According to DFT-r2SCAN, CsSr2Nb3O10 in P4/mmm has a Cs-site V<sub>zz</sub> of 2.09 ×10²¹ V/m², an EFG asymmetry (Cs) of 0.00, an abs(C<sub>Q</sub>) for Cs of 0.173 MHz, a highest NQR transition frequency for Cs of 0.037 MHz, a Sr-site V<sub>zz</sub> of 1.70 ×10²¹ V/m² and an EFG asymmetry (Sr) of 0.00.